First-principles data

monoclinic Cu₇Hg₃ in C2/m | SOGGA11 | DOS near E_F (about ±0.2 eV): 0.290 states/eV per atom
tetragonal CuNpSbO in P4/nmm | rMS-RPBEl | DOS near E_F (about ±0.2 eV): 1.492 states/eV per atom | spin polarisation in the vicinity of the Fermi level: 87.62 % | largest on-site spin moment: 3.503 Bohr magnetons
Sc2PtAl4Sn2 in I4/mmm | SevenNet-0 (machine-learned potential) | second-order elastic constant C44: 7.54 GPa | ν_VRH: 0.406 | longitudinal sound velocity v_l (polycrystalline): 4.147 km s⁻¹ | speed of sound (shear waves, polycrystal): 1.647 km s⁻¹ | Debye temperature Θ_D from the average sound velocity: 204.2 K
Ca4Sb2S in I-42d | HSE12s | theoretical band gap E_g: 1.70 eV